Calculated properties

When the tetragonal intermetallic TiTaRu$_2$(110) surface in P4/mmm, no. 123 (8.8 Å thin film) is calculated with LDA, the density of states N(E) averaged over approximately E$_F$ ± 0.2 eV is 0.730 states/eV per atom. We ran PBEsol on the hexagonal tungsten molybdenum nitride WMo$_3$N$_4$(11$\bar{2}$0) surface in P$\bar{6}$m2, no. 187 (4.3 Å thin film) and found that its density of states N(E) averaged over approximately E$_F$ ± 0.2 eV is 0.481 states/eV per atom.